| crystal | symmetry | case | method | remark | result |
|---|---|---|---|---|---|
| ordered Cd$_{0.2}$Hg$_{0.8}$Te | R3m, no. 160 | - | DFT (PBEsol) | - | C$_{44}$ 12.13 GPa; Poisson's ratio from the Hill-averaged bulk and shear moduli 0.350; polycrystalline longitudinal sound velocity 2.843 km s⁻¹; shear sound speed (polycrystalline) 1.367 km s⁻¹; θ$_D$^el 140.7 K |
| Ge$_2$Si$_2$Ta$_3$Te$_4$Zr | Fmm2, no. 42 | - | LDA (VWN) | - | density of states within about 0.4 eV of the Fermi energy 0.413 states/eV per atom |
| GaBr2I | C2/m | at 2 GPa | HSE06+D3 | - | maximum first-shell Br–neighbour separation r$_{max}$ 2.448 angstrom; volumetric change -19.35 % |
| L12 FePd3 | Pm-3m | +1.5% biaxial strain in the (110) plane | MEAM (force field) | without LO-TO splitting | highest phonon wavenumber at q = 0 (without LO–TO splitting) 195 cm⁻¹ |
| orthorhombic GeN$_2$Zn | Pna2$_1$, no. 33 | under biaxial strain of +2.25% in the (001) plane, other dimensions fixed | DFT (r2SCAN) | - | static relative permittivity 11 |
| K2RbPS4 | I-42m | - | DFT (r2SCAN) | without LO-TO splitting | highest phonon wavenumber at q = 0 (without LO–TO splitting) 531 cm⁻¹ |
| Sr4ZnCdP2As2 | Pm | - | TASK | doubtful | electron effective mass 0.64 m₀ |
| Ca$_2$Ge$_2$NiRu | P$\bar{4}$m2, no. 115 | - | MS-B86bl | - | formation enthalpy -0.5 eV atom⁻¹ |